Rb₂Cr₂UO₁₀ (rubidium chromium uranium oxide) (space group No. 2) / DFT-r2SCAN / formation energy per atom -2.38 eV atom⁻¹
IrGe₂ (iridium germanide) (space group No. 225) / DFT-r2SCAN / formation energy per atom -0.21 eV atom⁻¹